First-principles data

crystal & symmetry & system & theory & remark & work function [eV] & observed \\
\hline
TaC (tantalum carbide) & F$\bar{4}$3m, cubic & (110) surface, 5.1 Å film & DFT-PBEsol & - & 4.09 & TaC (Fm-3m): work function = 3.8 eV \\
CaBi$_{2}$(001) surface & Cmcm, orthorhombic & 9.0 Å film & DFT (r2SCAN) & - & 3.72 & - \\
LaRhGe$_{3}$(100) surface & I4mm, tetragonal & 8.8 Å film & r2SCAN+rVV10 & - & 4.17 & - \\
TiRuO$_{4}$(010) surface & Cmmm, orthorhombic & 10.0 Å film & DFT (LDA) & doubtful & 6.02 & - \\
YAuZn4 & P6/mmm & (11-20) surface, 4.4 Å film & r2SCAN+rVV10 & - & 4.25 & - \\
HfZr2CN2 & Immm & (010) surface, 4.6 Å film & WC & - & 2.17 & - \\
Li$_{2}$AuGa(110) surface & F$\bar{4}$3m, cubic & 4.4 Å film & DFT (LDA) & - & 3.09 & - \\
W$_{2}$MoSi$_{6}$(001) surface & C222, orthorhombic & 19.8 Å film & DFT-PBEsol & - & 4.35 & - \\
Cr$_{2}$AlAs(100) surface & P2$_{1}$, monoclinic & 14.0 Å film & DFT-PBEsol & - & 4.29 & - \\
Rb$_{2}$PdTe$_{2}$(100) surface & Immm, orthorhombic & 7.9 Å film & rev-vdW-DF2 & - & 3.03 & - \\
TiVO$_{4}$(100) surface & I$\bar{4}$m2, tetragonal & 3.8 Å film & DFT-PBE & - & 4.81 & - \\
TiCuAl(11$\bar{2}$0) surface & P3m1, trigonal & 6.9 Å film & DFT-PBE & - & 3.72 & - \\
VSi & Amm2 & (010) surface, 9.0 Å film & DFT-PBE & - & 4.08 & - \\
ordered Hf$_{0.5}$Zr$_{0.5}$(11$\bar{2}$0) surface & P$\bar{6}$m2, hexagonal & 4.8 Å film & DFT-PBEsol & - & 3.37 & - \\
CoPtAl$_{2}$(110) surface & P4/mmm, tetragonal & 8.5 Å film & DFT (r2SCAN) & doubtful & 4.89 & - \\
HfTa(11$\bar{2}$0) surface & R$\bar{3}$m, rhombohedral & 10.6 Å film & DFT (r2SCAN) & - & 3.40 & - \\